crystal; symmetry; functional; result
K4(CO3)2·3H2O; C2/c, #15; r²SCAN+rVV10; formation energy from the elements -1.59 eV/atom
21R hexagonal perovskite Ba7Ca2Mn5O20; -; r²SCAN+U shifted to the HSE06 gap; "ordinary index no at 589 nm (E ⊥ c) 2.11; n (E ∥ c, λ = 589 nm) 2.25"
Co2 Fe1 Pt6; C2/m, #12; DFT (r2SCAN); "nearest-neighbour bond length d(Fe–Pt) 2.61 angstrom; nearest-neighbour bond length d(Co–Pt) 2.62 angstrom; first-neighbor distance r(Pt–Pt) 2.69 angstrom"
CaMg2Ga; Cmcm; DFT (r2SCAN); "mean Ca Bader volume 16.5 Å^3; mean Mg Bader volume 15.7 Å^3; mean Ga Bader volume 48.8 Å^3"
As2 Sc6 Se3 Si1; C2/m, #12; DFT (r2SCAN); "volume-specific absorption cross-section σ_abs/V of a small sphere in H₂O (400–700 nm) 15 μm²/μm³; volume-specific absorption cross-section σ_abs/V of a small sphere in H₂O (700–1350 nm) 9.8 μm²/μm³"
K1 Pu1 Te4; P4/nbm, #125; r²SCAN+rVV10; "electron effective mass for density of states calculations 5.8 m_e; CB effective density of states at room temperature 3.5e+20 cm⁻³; E(next same-spin CB) − E(lowest CB) 0.00 eV; hole eff. mass 4.1 m_e; hole density-of-states effective mass 5.2 m_e; effective density of states at the valence band edge at room temperature 3e+20 cm⁻³"
Cl8 Mn1 Na3 Tl3; R-3m, #166; r²SCAN+U+rVV10; calculated bandgap 3.23 eV
S1 Ti3; I-4, #82; DFT (r2SCAN); nearest-neighbour bond length d(Ti–S) 2.46 angstrom
C1 Nb1 Sc1 Sn1; P63mc, #186; DFT (r2SCAN); "reflectivity (450 nm) 47 %; reflectivity (550 nm) 53 %; reflectivity (633 nm) 51 %; reflectivity (650 nm) 51 %"
In2 Pd2 Rh1 Sn1 Y3; Amm2, #38; DFT (r2SCAN); incompressibility 100 GPa
Cl2 Cs1 Hg1; I4/mmm, #139; r²SCAN+rVV10; "size of the Cl NMR quadrupolar coupling CQ 24.4 MHz; highest nuclear quadrupole resonance frequency of chlorine 12.2 MHz"
Zr2Co3Ga; P63/mmc; DFT (r2SCAN); "L* 82; CIE 1976 a* coordinate -1; b* -2; chroma C* 2"
struvite-type TlMgAsO4·6H2O; -; r²SCAN+rVV10 shifted to the HSE06 gap; "real part of the refractive index for E ∥ a at 589 nm 1.64; index of refraction for b-polarized light (589 nm) 1.65; n (E ∥ c, λ = 589 nm) 1.65"
Ce1 S1 Se2; P21/m, #11; r²SCAN+rVV10; "intralayer electron effective mass 11 m_e; electron effective mass for density of states calculations 20 m_e; CB effective density of states at room temperature 2.3e+21 cm⁻³; energy of the next conduction band above the lowest one 0.00 eV; hole eff. mass 3.2 m_e; in-plane hole mass 2.4 m_e"
Cu1 Si2 Y3; Pnma, #62; DFT (r2SCAN); "Y-4d N(EF) per eV per Y atom 0.85; Cu-3d N(EF) per eV per Cu atom 0.099; Si-3p N(EF) per eV per Si atom 0.20"
Cs2CdCr4O14·2H2O; P-1, #2; DFT (r2SCAN); "elastic tensor component C44 8.7 GPa; elastic tensor component C55 11.2 GPa; elastic tensor component C66 6.8 GPa; elastic tensor component C14 0.3 GPa; elastic tensor component C15 1.7 GPa; elastic tensor component C16 -3.0 GPa"
La2Pt4Ga5; Fmmm; DFT (r2SCAN); "L* 76; CIE 1976 a* coordinate -3; b* 6; chroma C* 7"
Ge2 Mg3 Ru3 Si1; P-62m, #189; DFT (r2SCAN); "mean Mg Bader volume 5.2 Å^3; mean Ru Bader volume 21.2 Å^3; mean Ge Bader volume 21.4 Å^3; mean Si Bader volume 12.2 Å^3"
Ag1 Ir1 La2 Zn4; Amm2, #38; DFT (r2SCAN); density of states at the Fermi level 0.49 per eV per atom
Mg5 Rh6 Ti1; Cmmm, #65; DFT (r2SCAN); "average Mg Bader charge 1.58 e; average Ti Bader charge 1.52 e; average Rh Bader charge -1.57 e"
As1 Cs2 H3 O8 Se1; P-1, #2; DFT (r2SCAN); "electron effective mass for density of states calculations 0.58 m_e; CB effective density of states at room temperature 1.1e+19 cm⁻³; energy of the next conduction band above the lowest one 0.98 eV; hole eff. mass 29 m_e; hole density-of-states effective mass 16 m_e; effective density of states at the valence band edge at room temperature 1.5e+21 cm⁻³"
Mo1 Nb2 Sb1; Ama2, #40; DFT (r2SCAN); "nearest-neighbour bond length d(Nb–Mo) 2.59 angstrom; first-neighbor distance r(Nb–Nb) 2.61 angstrom; nearest-neighbour bond length d(Nb–Sb) 2.90 angstrom"
Br3 F3 In2 Np1; Imm2, #44; DFT (r2SCAN); volume 22.7 Å3/atom
C1 Li2 Mn1 O7 P1; P21/m, #11; r²SCAN+U; "effective electron mass in the b direction 0.51 m_e; electron effective mass along c 7.1 m_e"